{"compound": "Hf₅C₄N", "space_group": "Immm", "method": "optPBE-vdW", "mean density of states in a window of roughly ±0.2 eV centred on EF [states/eV per atom]": 0.147}
{"compound": "Au₄CuSn₃", "space_group": "P6̄m2", "system": "cadmium replacing copper, 1 in 4", "method": "PBEsol", "substitution energy [eV]": -1.0}
{"compound": "ordered Ga₀.₂₅Al₀.₇₅N", "space_group": "Cc", "system": "oxygen replacing nitrogen (site 4 of 4), 1 in 16", "method": "r2SCAN", "substitution energy [eV]": -0.4}
{"compound": "Ba₄CaAg(110)", "space_group": "P4/mmm", "system": "11.6 Å film", "method": "r2SCAN", "mean density of states in a window of roughly ±0.2 eV centred on EF [states/eV per atom]": 1.290}
{"compound": "La₂YSnN", "space_group": "P2/m", "system": "scandium replacing yttrium, 1 in 6", "method": "mBEEF", "remark": "doubtful: it includes the strain energy of another functional's geometry", "substitution energy [eV]": 0.1}
{"compound": "PdNi₄Cu₄(001)", "space_group": "I4/mmm", "system": "7.1 Å film", "method": "HSEsol", "electron work function [eV]": 4.3}
{"compound": "Ga4SiO8", "space_group": "C2/m", "method": "TM", "remark": "doubtful: it includes the strain energy of another functional's geometry", "E_f [eV atom⁻¹]": -2.1}
{"compound": "ordered Mg₁.₅Zn₀.₅IrSi", "space_group": "P3m1", "system": "cadmium replacing magnesium (next to 4 Ir, 4 Mg and 3 Si), 1 in 12", "method": "r2SCAN", "substitution energy [eV]": 0.6}
{"compound": "ordered Mg₀.₆₂₅Zn₀.₃₇₅O", "space_group": "I4/mmm", "method": "LDA", "computed largest spacing between adjacent energy levels near the Fermi level [eV]": 2.224, "computed occupied-unoccupied gap [eV]": 2.224}
{"compound": "RuPt5Pd4", "space_group": "P4/mmm", "system": "(110) surface, 5.8 Å film", "method": "HSE06", "mean density of states in a window of roughly ±0.2 eV centred on EF [states/eV per atom]": 0.765}
{"compound": "Pt₂Cu₅(001)", "space_group": "C2/c", "system": "10.2 Å film", "method": "PBEsol", "remark": "doubtful", "mean density of states in a window of roughly ±0.2 eV centred on EF [states/eV per atom]": 0.437}
{"compound": "MoRu₄Al₃", "space_group": "P4/mmm", "system": "neutral ruthenium vacancy, 32-atom cell", "method": "r2SCAN", "mean density of states in a window of roughly ±0.4 eV centred on EF [states/eV per atom]": 0.400}
{"compound": "IrCo5", "space_group": "Cm", "system": "(010) surface, 6.4 Å film", "method": "HSE06", "mean density of states in a window of roughly ±0.2 eV centred on EF [states/eV per atom]": 0.249, "spin polarisation near the Fermi level [%]": -2.89, "largest atomic spin magnetic moment [Bohr magnetons]": 2.160}
{"compound": "Mg2InCr3S8", "space_group": "R-3m", "system": "Cl substituting for S (next to 3 Cr and 1 Mg), 1 in 16", "method": "HSE06", "remark": "not the ground state; doubtful: it includes the strain energy of another functional's geometry", "substitution energy [eV]": 0.3}
{"compound": "CsRbAuCl", "space_group": "R3m", "method": "PET-OMAD-S (machine-learned potential)", "elastic tensor component C44 [GPa]": 9.32, "Hill-averaged Poisson ratio": 0.307, "vL (polycrystal) [km s⁻¹]": 2.080, "transverse acoustic velocity vT in polycrystalline form [km s⁻¹]": 1.097, "Debye temperature derived from elastic moduli [K]": 106.6}
{"compound": "Sc₅Pt₄Zn", "space_group": "P4/mmm", "method": "PET-OMat-S (machine-learned potential)", "E_f [eV atom⁻¹]": -1.1}
{"compound": "SiP2", "system": "sheet", "method": "PBEsol+D3", "ionization potential (IP) [eV]": 5.8}
{"compound": "AgAuPdSn", "space_group": "P3m1", "system": "(11-20) surface, 7.7 Å film", "method": "HSE03", "remark": "doubtful: it includes the strain energy of another functional's geometry", "surface energy γ [J/m^2]": 0.6}
{"compound": "Rb2NaNiF6", "space_group": "Fm-3m", "system": "(110) surface, 11.8 Å film", "method": "HSE06", "largest atomic spin magnetic moment [Bohr magnetons]": 0.874}
{"compound": "NiAl₂O₄", "space_group": "I4₁/amd", "system": "zirconium replacing nickel, 1 in 4", "method": "r2SCAN", "total magnetic moment per cell [Bohr magnetons]": 4}
{"compound": "NbAu₂(001)", "space_group": "Cmcm", "system": "7.2 Å film", "method": "r2SCAN", "average nearest-neighbor distance [Å]": 2.793, "slab thickness between the outermost nuclei [Å]": 4.993, "minimum interatomic distance [Å]": 2.759}
{"compound": "ordered BeHg₀.₅Zn₀.₅Se₂", "space_group": "Cm", "method": "PET-OMat-S (machine-learned potential)", "Voigt–Reuss–Hill shear modulus [GPa]": 28.10, "isotropic Young's modulus in the Voigt–Reuss–Hill (VRH) scheme [GPa]": 72.44, "Hill-averaged Poisson ratio": 0.289}
{"compound": "Sr₂SnS₃", "space_group": "C2/c", "method": "HSE06", "computed minimum direct band gap [eV]": 2.700}
{"compound": "V₄Fe₄Ir₅", "space_group": "I4/m", "method": "SevenNet-l3i5 (machine-learned potential)", "lowest optical phonon frequency at Γ (imaginary shown as negative) [cm-1]": 60.47}
{"compound": "CaRhPtGa₂(100)", "space_group": "P4/nmm", "system": "8.5 Å film", "method": "HSE06", "computed Eg [eV]": 0.0}
{"compound": "YB₂C(100)", "space_group": "Pbam", "system": "13.4 Å film", "method": "MS-B86bl", "remark": "doubtful: it includes the strain energy of another functional's geometry", "surface energy γ [J/m^2]": 2.4}
{"compound": "Ti8Si4CdSb11", "space_group": "Imm2", "method": "r²SCAN+SOC", "mean density of states in a window of roughly ±0.4 eV centred on EF [states/eV per atom]": 0.436}
{"compound": "Pd3Al", "space_group": "P4/mbm", "method": "optB88-vdW", "mean density of states in a window of roughly ±0.4 eV centred on EF [states/eV per atom]": 0.590}
{"compound": "Ag7Cu3", "space_group": "P4/mmm", "system": "(110) surface, 8.1 Å film", "method": "BEEF-vdW", "electron work function [eV]": 4.4}
{"compound": "WTiSi2C4", "space_group": "P3m1", "system": "Sn substituting for Si (site 2 of 2), 25% Sn", "method": "MN15-L", "mean density of states in a window of roughly ±0.4 eV centred on EF [states/eV per atom]": 0.264}
{"compound": "AlB2-type HfB₂", "system": "rhodium replacing hafnium, 1 in 8", "method": "r2SCAN", "mean density of states in a window of roughly ±0.4 eV centred on EF [states/eV per atom]": 0.199}
{"compound": "Cu₂HfS₃(110)", "space_group": "C2/m", "system": "7.2 Å film", "method": "SOGGA", "remark": "doubtful: it includes the strain energy of another functional's geometry", "surface energy γ [J/m^2]": 0.7}